Calculations on a neutral Te_S center (site 1 of 3) in orthorhombic Cd₄Hg₂S₅Te [C222, #21] (24-atom cell, from the pure elements) with DFT-LDA (remark: doubtful: it includes the strain energy of another functional's geometry) yield an E_form of 0.34 eV. With SG4, we obtain for a neutral v_Ge center (site 3 of 7) in rhombohedral Ge₁₁Si [R3, #146] (48-atom cell, Si-rich) (remark: doubtful: it includes the strain energy of another functional's geometry) an E_form of 2.46 eV. Calculations on a neutral v_Sb center (site 1 of 5) in monoclinic In₇P₂Sb₅ [Cm, #8] (42-atom cell, from the pure elements) with DFT (PBEsol) yield an E_form of 1.82 eV. With SevenNet-l3i5 (machine-learned potential), we obtain for a neutral Liᵢ center in trigonal ZrSnPt₂S₈ [P3m1, #156] (36-atom cell, from the pure elements) (remark: doubtful: it includes the strain energy of another functional's geometry) an E_form of -1.94 eV. Calculations on a neutral Br_Au center in orthorhombic Fr₄AuBr₃ [Cmmm, #65] (32-atom cell, from the pure elements) with r2SCAN+rVV10 yield an E_form of -3.86 eV. With TM, we obtain for a neutral v_Cd center in rhombohedral Mg₂CdTeO₆ [R3, #146] (40-atom cell, from the pure elements) (remark: doubtful: it includes the strain energy of another functional's geometry) an E_form of 5.43 eV. Calculations on a neutral Rh_Nb center (site 5 of 5) in tetragonal TaNb₁₄Rh [P4/mmm, #123] (32-atom cell, from the pure elements) with HSE06 hybrid DFT (remark: doubtful: it includes the strain energy of another functional's geometry) yield an E_form of -1.17 eV. With r2SCAN+SOC, we obtain for a neutral Na_Ag center in orthorhombic Na₄Ag₂PSb [Amm2, #38] (32-atom cell, from the pure elements) (remark: doubtful: it includes the strain energy of another functional's geometry) an E_form of 0.27 eV.